First-principles data

CH3CH(CH3)CH3_ad on N-term. ε-TaN(10-11) was studied in rev-vdW-DF2 (remark: this method missed its lab check on binding energies), where its harmonic free energy of adsorption at 10 Pa (200 °C) equals 0.48 eV, its harmonic free energy of adsorption at 10 Pa (300 °C) equals 0.72 eV and its harmonic free energy of adsorption at 10 Pa (400 °C) equals 0.95 eV.
Within rev-vdW-DF2//r2SCAN+rVV10, the reaction O-H* + SiMe3Cl → O-SiMe3* + HCl (first ligand exchange) on monoclinic HfO2(-111) with hydroxyl coverages of 2.3 OH/nm² (terminal) and 2.3 OH/nm² (bridging) (1.31 nm² cell) (remark: r2SCAN+rVV10 missed its lab check on barriers; a lower path may exist; the saddle may be that of another motion) is found to have an activation barrier (from an intermediate) of 1.01 eV, a transition-state energy (relative to the separated reactants) of 0.20 eV, a reverse barrier (from an intermediate) of 1.55 eV and an overall barrier (largest rise from any state to a later one, desorption included) of 1.08 eV.
Within rev-vdW-DF2, the reaction Al(EtCp)Cl* → Al(EtCp)* + Cl* on Al/Co-terminated CoAl(110) (remark: the barrier may be too low, as DFT didn't follow the whole path) is found to have a Al-Cl distance in the transition state (breaking bond) of 2.81 Å, a magnitude of the transition state's imaginary frequency (rigid slab) of 105 cm-1, a net Bader charge on the adsorbate in the transition state of -0.60 e and a zero-point correction to the forward barrier of -0.01 eV.
a shorted capacitor of polar (Pca21) Hf0.5Zr0.5O2 (001) between Mo(110) electrodes (8 cation planes thick, ordered alloy, bcc Mo strained to fit the film, abrupt single-domain model, polarization counted from cubic fluorite, polarized from bottom to top, with one O vacancy between cation planes 3 and 4 from the bottom, on a site that is threefold in the bulk, one per 79 Å², neutral cell, planes counted from the interface that the polarization points away from) was studied in r2SCAN+rVV10 (remark: not checked against measurements; the defect is spread over several sites), where its density of states at the Fermi level in cation plane 1 equals 0.13 per eV per cation, its density of states at the Fermi level in cation plane 2 equals 0.0095 per eV per cation, its density of states at the Fermi level in cation plane 3 equals 0.00067 per eV per cation, its density of states at the Fermi level in cation plane 4 equals 5.6e-05 per eV per cation, its density of states at the Fermi level in cation plane 5 equals 5.9e-05 per eV per cation and its density of states at the Fermi level in cation plane 6 equals 0.00078 per eV per cation.
Within rev-vdW-DF2, one aluminum atom replacing silicon in the outermost plane of the silicon-terminated (111) face of TiSi2 in the C54 structure (axes a < b < c) (remark: this method missed its lab check on pure metals; the clean surface is partly reconstructed) is found to have a substitution energy (Al taken from solid Al, Si returned to solid Si) of 0.23 eV and a segregation energy (from the like site 4.4 Å deep, negative if this site is favored) of -0.08 eV.
The recoil ejection of O from the surface of α-cristobalite SiO2(101) with 4.9 F per nm² (kick 25° from the outward normal at a random open azimuth to the O atom, which has 2 O-Si bonds to the surface and lies 1.42 Å below the highest atom, 1.63 nm² cell at 0 K) was studied in RPBE on r2SCAN geometries (remark: not checked against measurements), where its frozen-atom removal energy (to take neutral O far away with every atom frozen) equals 8.74 eV.
Within ωB97X-D3(BJ), gaseous HfCl4(PH3)⁺ (doublet, cation of: tetrachloro(phosphine)hafnium) is found to have a shortest Hf-Cl distance (center to ligand) of 2.284 Å, a longest Hf-Cl distance (center to ligand) of 2.332 Å, a Hf-P distance of 3.059 Å, a smallest Cl-Hf-Cl angle of 104 degrees, a largest Cl-Hf-Cl angle of 115 degrees and a smallest Cl-Hf-P angle of 65 degrees.
trinickel silicide (Ni3Si) (Pm-3m, no. 221) was studied in r2SCAN+rVV10//rev-vdW-DF2, where its harmonic enthalpy of formation at 298 K equals -0.447 eV/atom.
Within r2SCAN+rVV10, a shorted capacitor of polar (Pca21) Hf0.5Zr0.5O2 (001) between Ta-ended TaC(111) electrodes (8 cation planes thick, ordered alloy, rock-salt TaC strained to fit the film, abrupt single-domain model, polarization counted from cubic fluorite) (remark: not checked against measurements) is found to have an out-of-plane polarization in the film's middle as a share of the bulk's of 111 %.
a singly coordinated O bonded to one Hf near the a-HfO2/monolayer WSe2 interface (1.2 Å into the amorphous HfO2 from interface 1, total charge 0, reaction: O-H + H′2 → O-H′ + HH′) was studied in HISS (remark: one path at one site in one model; not checked against measurements), where its reaction energy (final less initial state) equals 0.00 eV.
2L MoS2 (3R, AbA/BcB) (at -2% biaxial strain, sites lettered from the bottom, anions in capitals) was studied in r2SCAN+rVV10 (remark: not checked against measurements), where its interlayer spacing between the facing atomic planes equals 3.138 Å, its electrostatic potential step (vacuum above minus below) equals -48.2 mV, its interlayer shear mode of rigid layers equals 20.6 cm-1, its interlayer breathing mode of rigid layers equals 35.7 cm-1, its splitting of the top two valence bands at K equals 52 meV and its mean electrostatic potential at the upper layer's atoms minus the lower's equals -46.7 mV.
wurtzite AlN with B on 8.33% of the cation sites (stress-free, one quasi-random Al44B4N48 cell) was studied in HSE06, where its longitudinal sound speed along c at open circuit equals 11.25 km/s.